Simulation summary

Calculations on gaseous Ir(Me-amd)(cod) (name: (1,5-cyclooctadiene)(N,N'-dimethylacetamidinato)iridium) with ωB97M-V without VV10//ωB97X-D3(BJ) yield a net dipole moment of 2.68 D. With one-shot HSE06 on r2SCAN+rVV10 orbitals and geometries, we obtain for a free-standing (-111) film of 6 cation layers cut from monoclinic (P21/c) HfO2 (bare, doped with 1 Ce for Hf per 44 Å² cell, dopants in the middle layers) (remark: not checked against measurements) a solution energy (taking up fluorite CeO2 and giving off monoclinic HfO2) of 0.871 eV per Ce. Calculations on F on O's site in monoclinic ZrO2 (space group P21/c) (on the 4e site with 3 Zr + 1 O neighbours at a mean 2.21 Å, in the growth that favours it most, with chemical potentials relative to the elements of -4.97 eV for F and -5.42 eV for O) with r2SCAN with HSE06 band edges + a polaron self-interaction correction (remark: not checked against measurements) yield a formation energy at the VBM for charge state 0 of 0.54 eV. Calculations on H2S on bare h-La2O3(0001) (coverage 0.83 × 10¹⁴ cm⁻², molecular state) with ωB97M-V//r2SCAN+rVV10 (remark: not checked against measurements; at best metastable, as a reacted form is lower in r2SCAN+rVV10) yield an energy of adsorption, negative when adsorption is favorable of -0.38 eV.